formula; case; theory; remark; result
amorphous In-Ga-Zn oxide (In:Ga:Zn = 1:2:1); "O atom (bonded to 1 In, 1 Ga and 2 Zn; to 1 Ga and 2 Zn without the defect; 3.66 Å from the defect) at interstitial H (charge -1; as a hydroxyl; nearest metals Zn at 2.5 Å, Zn at 2.5 Å, Ga at 2.6 Å, Ga at 2.6 Å and Ga at 2.9 Å)"; r²SCAN; "such values missed their lab check; a learned potential made the glass; metals trap two of the electrons, and in HSE06 such forms are almost never as stable as charge +1; includes a lasting rearrangement of the glass; the sign means little, as η is near 1"; "quadrupole coupling C_Q of ¹⁷O -2.90 MHz; field-gradient asymmetry η 0.99"
a-InGaZnO (In:Ga:Zn = 3:2:1); O atom (bonded to 3 In at 2.04 to 2.14 Å), defect-free, melt-quenched sample 8; LAK on r²SCAN geometries; "such values missed their lab check; a learned potential made the glass"; quadrupole coupling C_Q of ¹⁷O 4.43 MHz
a-InGaZnO (In:Ga:Zn = 3:1:1); O atom (bonded to 1 In, 1 Ga and 2 Zn at 1.88 to 2.22 Å), defect-free, melt-quenched sample 6; LAK on r²SCAN geometries; "such values missed their lab check; a learned potential made the glass"; quadrupole coupling C_Q of ¹⁷O 2.76 MHz
amorphous In-Zn mixed oxide with a molar In-to-Zn ratio of 2:1; "O atom (bonded to 1 In and 3 Zn; 2.57 Å from the defect) at interstitial H (charge +1; as a hydroxyl; nearest metals Zn at 2.4 Å, Zn at 2.6 Å, In at 2.7 Å, In at 2.9 Å and In at 2.9 Å)"; LAK on r²SCAN geometries; "such values missed their lab check; a learned potential made the glass"; quadrupole coupling C_Q of ¹⁷O -2.83 MHz